Calculated properties

SnGe3 (space group R3m), +0.5% biaxial strain in the (0001) plane; GFN1-xTB (tight binding); atomic volume: 26 Å³/atom
CoPb2 (space group I4/mcm, no. 140); r2SCAN; atomic volume: 21 Å³/atom